First-principles data

When gaseous InCl(OiPr)⁺ (singlet, cation of: chloro(isopropoxo)indium) is calculated with ωB97X-D3(BJ) (remark: the ion is at best metastable), the zero-point energy is 2.700 eV.
When gaseous MoF3(NH2) (name: amidotrifluoromolybdenum) is calculated with ωB97X-D3(BJ), the zero-point energy is 0.853 eV, the lowest harmonic wavenumber is 33 cm-1 and the highest harmonic wavenumber is 3669 cm-1.
We ran ωB97X-D3(BJ) on gaseous MoCl4(NCMe)2⁻ (quartet, anion of: bis(acetonitrile)tetrachloromolybdenum) and found that its zero-point energy is 2.710 eV.
We ran ωB97X-D3(BJ) on gaseous Ni(EtCp) (name: (ethylcyclopentadienyl)nickel) and found that its zero-point energy is 3.802 eV.
When gaseous GaF2(NH2) (name: amidodifluorogallium) is calculated with ωB97X-D3(BJ), the zero-point energy is 0.801 eV, the lowest harmonic wavenumber is 105 cm-1 and the highest harmonic wavenumber is 3747 cm-1.
We ran ωB97X-D3(BJ) on gaseous HfCl3(StBu) (name: (tert-butanethiolato)trichlorohafnium) and found that its zero-point energy is 3.492 eV.
We ran ωB97X-D3(BJ) on gaseous Al(OH)3 (name: trihydroxoaluminium) and found that its zero-point energy is 1.130 eV, its lowest harmonic wavenumber is 224 cm-1 and its highest harmonic wavenumber is 3966 cm-1.
We ran ωB97X-D3(BJ) on gaseous As(NH2)2 (name: diamidoarsenic) and found that its zero-point energy is 1.410 eV, its lowest harmonic wavenumber is 192 cm-1 and its highest harmonic wavenumber is 3657 cm-1.
We ran ωB97X-D3(BJ) on gaseous SnClI2 (name: chlorodiiodotin) and found that its zero-point energy is 0.064 eV.
When gaseous SnCl3(OH)⁺ (doublet, cation of: trichloro(hydroxo)tin) is calculated with ωB97X-D3(BJ), the zero-point energy is 0.455 eV, the lowest harmonic wavenumber is 94 cm-1 and the highest harmonic wavenumber is 3700 cm-1.
We ran ωB97X-D3(BJ) on gaseous W(C2Me2)(CO)4 (name: (2-butyne)tetracarbonyltungsten) and found that its zero-point energy is 3.267 eV.
When gaseous Si(NMe2)⁺ (singlet, cation of: (dimethylamido)silicon) is calculated with ωB97X-D3(BJ), the zero-point energy is 2.261 eV.
When gaseous SiMe(OH) (name: hydroxo(methyl)silicon) is calculated with ωB97X-D3(BJ), the zero-point energy is 1.367 eV, the lowest harmonic wavenumber is 60 cm-1 and the highest harmonic wavenumber is 3898 cm-1.
When gaseous In(OEt)3⁺ (doublet, cation of: triethoxoindium) is calculated with ωB97X-D3(BJ), the zero-point energy is 5.663 eV.
When gaseous Ti(OEt)2⁻ (doublet, anion of: diethoxotitanium) is calculated with ωB97X-D3(BJ), the zero-point energy is 3.783 eV.
When gaseous RuMeCl3 (name: trichloro(methyl)ruthenium) is calculated with ωB97X-D3(BJ) (remark: a ground state's spin is unsure), the zero-point energy is 1.097 eV, the lowest harmonic wavenumber is 97 cm-1 and the highest harmonic wavenumber is 3150 cm-1.
We ran ωB97X-D3(BJ) on gaseous AlH(NEtMe)⁺ (singlet, cation of: (ethylmethylamido)hydridoaluminium) and found that its zero-point energy is 3.209 eV.
We ran ωB97X-D3(BJ) on gaseous BMe(NMe3) (name: methyl(trimethylamine)boron) and found that its zero-point energy is 4.414 eV.
We ran ωB97X-D3(BJ) on gaseous TaEtCl⁺ (triplet, rearranged, cation of: chloro(ethyl)tantalum) and found that its zero-point energy is 1.752 eV.
When gaseous AlClBr2⁻ (doublet, anion of: dibromochloroaluminium) is calculated with ωB97X-D3(BJ), the zero-point energy is 0.091 eV.
We ran ωB97X-D3(BJ) on gaseous CoCp(OH2) (name: aqua(cyclopentadienyl)cobalt) and found that its zero-point energy is 2.928 eV.
When gaseous VO(OH)2⁺ (singlet, cation of: dihydroxooxovanadium) is calculated with ωB97X-D3(BJ), the zero-point energy is 0.851 eV, the lowest harmonic wavenumber is 186 cm-1 and the highest harmonic wavenumber is 3783 cm-1.
When gaseous SbO2Br⁺ (doublet, cation of: bromodioxoantimony) is calculated with ωB97X-D3(BJ), the zero-point energy is 0.145 eV.
When gaseous SeI2⁺ (doublet, cation of: selenium diiodide) is calculated with ωB97X-D3(BJ), the zero-point energy is 0.042 eV.